hydrolysis of the Ge–Si bond in the SiGe cluster model Ge(SiH₃)F₂-SiH₃ by H2O in aqueous solution, 3 further explicit waters, in pure water, an alternative to the lowest path found, associative path / LC-ωPBE-D3(BJ)/SMD//B3LYP-D4 (remark: this method missed its lab check; ωB97M-V's barriers for Ge and SiGe are far above those from measured etch rates) / maximum Gibbs energy rise from the reactants or any minimum to a later transition state at 25 °C 172.9 kJ mol⁻¹
ZB InP, Ta interstitial defect (Taᵢ) / DFT-HSE06 (remark: a lower state may be missing; this method missed its lab check) / q_min (lowest stable charge state) 0.00 e
gas-phase addition of Si₂H₆ to MoO₂I₂ to form MoO(SiH₃O)(SiH₃)I₂ / ωB97X-D3(BJ) / ΔrS(298 K, 1 bar) -155.6 J/(mol K) / change in zero-point energy on reaction 9.3 kJ mol⁻¹
fluorinated α-Al2O3(0001), with 15.3 bridging F per nm², surface F atom (bonded to 2 Al; level with the surface's top heavy atom; one of 21 alike) / r²SCAN on r²SCAN+rVV10 geometries / Bader atomic charge q(F) in the electronic ground state -0.86 e / Bader atomic charge q(F) in the core-hole final state, hole charge counted -0.03 e
gaseous Mo(PhEt)2, name: bis(ethylbenzene)molybdenum / ωB97M-V//ωB97X-D3(BJ) / positive-ion energy change on relaxing from the neutral's geometry -0.03 eV
the gas-phase abstraction MoCl4 + SiH3 → MoCl3 + SiH3Cl / ωB97M-V//ωB97X-D3(BJ) (remark: this method missed its lab check on transition metals' reaction enthalpies) / 298 K reaction enthalpy -140.9 kJ mol⁻¹ / reaction Gibbs energy ΔrG at 100 °C and 1 bar -143.5 kJ mol⁻¹ / reaction Gibbs energy ΔrG at 200 °C and 1 bar -144.3 kJ mol⁻¹ / reaction Gibbs energy ΔrG at 300 °C and 1 bar -145.0 kJ mol⁻¹ / reaction Gibbs energy ΔrG at 400 °C and 1 bar -145.7 kJ mol⁻¹
non-crystalline In–Ga–Zn oxide with [In]:[Ga]:[Zn] = 5:1:6, Zn atom (bonded to 4 O; 3.81 Å from the defect) at an O vacancy holding one H (charge -1; as H on metal; the missing O was bonded to 2 In and 2 Zn; nearest metals Zn at 1.9 Å, In at 2.1 Å, In at 2.1 Å, Zn at 2.5 Å and In at 3.2 Å) / DFT-r2SCAN (remark: not checked against measurements; a learned potential made the glass; it may ionize in a larger cell; metals trap two of the electrons, and in HSE06 such forms are almost never as stable as charge +1; without the cell's charged background, about 0.2 eV higher per unit of positive charge; with the core hole its sign may differ) / initial-state Zn 1s core-level binding energy shift relative to the Zn average in the defect-free film 0.38 eV / initial-state ΔBE(Zn 1s) vs. the same atom without the defect 0.08 eV
Q³ α-cristobalite SiO₂(101) surface (4.9 SiOH nm⁻²), band of the O-H stretch of weakly hydrogen-bonded OH bonded to Si (the lower in wavenumber of 2 such; one mode per cell) at the reacting site before the step O-HfCl3* + NH3 → O-HfCl2(NH2)* + HCl (earlier: HfCl4 binds at O-H and loses Cl as HCl), 1.6 nm² cell / DFT-PBEsol (remark: not checked against measurements) / IR band intensity per simulation cell (electric field along the surface normal) 140 km/mol
2H-S₂W, Co interstitial defect (Coᵢ) / G0W0@r²SCAN + r²SCAN+rVV10 relaxation energies (remark: a lower state may be missing; less sure for a partly filled d or f shell; not converged with the cell's size; not checked against measurements) / acceptor level (−1/0) above Ev 0.89 eV
gas-phase oxidative addition Ir(EtCp) + NH3 → IrH(EtCp)(NH2) / PBE0-D3(BJ)//ωB97X-D3(BJ) (remark: the same calculation in ωB97M-V missed its lab check on activation energies; strong spin-orbit coupling is left out) / ΔH‡ (298 K, singlet path, vs. separated reactants) -84.3 kJ mol⁻¹
substitutional Sn impurity at a lattice site 5.2 Å beneath the (111) surface of Mo / rev-vdW-DF2 (remark: this method missed its lab check on pure metals) / substitution energy referenced to solid α-Sn and solid Mo 1.09 eV
amorphous hydrogenated silicon carbonitride (a-SiCN:H) containing 21 at.% hydrogen (Si₄₆N₃₂C₂₆H₂₈ model), one He atom, at one cell's lowest site, centred 2.52 Å from the nearest atom of the undisturbed glass, closest contact He to H 2.52 Å / r²SCAN on r²SCAN+rVV10 geometries (remark: not checked against measurements; the glass is a bond-switching model) / insertion energy (from the gas phase, negative when bound) 0.02 eV
gas-phase reaction TaCl5 + HF → TaFCl4 + HCl / CCSD(T)//PBE0-D3(BJ) (remark: not checked against measurements; the reactants first form a complex; the barrier from the reactants' complex may be much higher) / HTS − ΣH(separated reactants) at 298 K, one step 0.3 kJ mol⁻¹
WSi2 (I4/mmm), Mo on W's site at the stacking fault on (110), with a shift of 1/4[1-11] / RPBE on r²SCAN geometries (remark: not checked against measurements) / segregation energy at the site closest to the fault plane (negative = bound) -0.066 eV
regular Si-O bond near the interface of SiO2 on Si(001), 0.7 Å into the amorphous SiO2 from interface 1, total charge 0, reaction: among the atoms of Si-O + H2, a step that breaks H-H and forms Si-H and O-H / r²SCAN+rVV10 (remark: one path at one site in one model; not checked against measurements) / formation energy of the initial state from the neutral site and gas-phase H₂ 0.17 eV / energy of the final state with respect to the neutral site plus free H₂ 1.87 eV
a free-standing (001) film of 6 cation layers cut from tetragonal (P42/nmc) HfO2, indexed on a 3.6 × 3.6 × 5.2 Å cell, at +3% biaxial strain, bare, held to its symmetry / one-shot HSE06 on r²SCAN+rVV10 orbitals and geometries (remark: this method missed its lab check; keeps its phase only while its symmetry is held; the k-mesh can miss a band edge) / average bulk-referenced IP of the two surfaces 8.65 eV